When ordered Mg₀.₂₅Cd₀.₅Zn₀.₂₅Se in P1 is calculated with DFT (r2SCAN), the electron effective mass m* is 0.13 m0.

When VTaO₅ in P2₁/m (shear strain of +3.6% between the [100] and [010] directions) is calculated with optB88-vdW (remark: doubtful: the cells may differ in a second way, such as a distortion that only some of them made, so their differences needn't come from the stated change), the electron effective mass m* is 1.73 m0.

We ran DFT (r2SCAN) on TaNS in C2/m and found that its electron effective mass m* is 1.26 m0.

When a 2D sheet of SnZnBr₆ (biaxial in-plane strain ε = +2%) is calculated with RPBE+D3 (remark: doubtful: the differences between the cells may be largely numerical noise or rounding), the electron effective mass m* is 1.23 m0.

We ran DFT-LDA on Zn₅HgSe₂Te₄ in P3m1 (remark: doubtful: the gap is so narrow that the bands may be inverted) and found that its electron effective mass m* is 0.05 m0.

We ran LAK on NbAlSr₂O₆ in P4/mmm (remark: doubtful) and found that its electron effective mass m* is 0.44 m0.

We ran GLLB-SC on a 2D sheet of ordered Sb₂Se₁.₅Te₁.₂₅S₀.₂₅ (biaxial in-plane strain ε = +3%) and found that its electron effective mass m* is 0.32 m0.

We ran DFT (PBEsol) on CsLiCrO4 in F-43m and found that its electron effective mass m* is 3.45 m0.

We ran DFT (r2SCAN) on Y₂O₃ in P2₁/m and found that its electron effective mass m* is 0.97 m0.

When Al₂LuLaO₆ in P3̄m1 is calculated with DFT (r2SCAN), the electron effective mass m* is 0.40 m0.

We ran GFN1-xTB (tight binding) on 3C-SiC in F4̄3m (under biaxial strain of +3% in the (111) plane) and found that its electron effective mass m* is 0.44 m0. Experiment gives unstrained SiC (zincblende, F-43m) an electron mass of 0.31 m_e.

We ran DFT (PBEsol) on monoclinic HfO₂ in P2₁/c (under biaxial strain of +2% in the (001) plane) and found that its electron effective mass m* is 1.45 m0.

We ran DFT (PBE) on Sr2ZrTiO6 in P4/mmm (at 10 GPa) and found that its electron effective mass m* is 0.59 m0.

When GaB₅N₄P₂ in Amm2 is calculated with r²SCAN+D3(BJ), the electron effective mass m* is 0.28 m0.

We ran DFT (PBEsol) on ordered Sc₀.₆In₀.₂Al₀.₂N in Cm (at the lattice parameters of Sc₃GaAlN₅) and found that its electron effective mass m* is 0.46 m0.

When AcBr3 in P63/m is calculated with WC, the electron effective mass m* is 0.82 m0.

When ordered GeS₀.₂₅Se₀.₇₅ in Pm (under biaxial strain of +2% in the (001) plane) is calculated with rev-vdW-DF2, the electron effective mass m* is 0.25 m0.

We ran DFT (PBEsol) on ordered Ba₀.₅Sr₀.₅ZrO₃ in Pmm2 (-3% [100] uniaxial strain, lateral dimensions fixed) and found that its electron effective mass m* is 0.61 m0.

We ran DFT (PBEsol) on ZnSeO₃ in Pbca (uniaxial strain ε = +0.75% along [100]) (remark: doubtful) and found that its electron effective mass m* is 0.95 m0.

When TiHfZrSr₃O₉ in Amm2 (P = 20 GPa) is calculated with DFT (PBEsol), the electron effective mass m* is 0.52 m0.

We ran GFN1-xTB (tight binding) on ordered Hf₀.₂₅Ti₀.₇₅O₂ in C222 (P = 16 GPa) (remark: doubtful) and found that its electron effective mass m* is 0.94 m0.

When ordered AlP₀.₂₅As₀.₇₅ in Amm2 is calculated with DFT (PBEsol), the electron effective mass m* is 0.30 m0.

When Cd5Se2Te3 in I-4m2 is calculated with mBJ, the electron effective mass m* is 0.15 m0.

When Sn₂LaNaO₆ in I4̄2m is calculated with DFT (r2SCAN), the electron effective mass m* is 0.33 m0.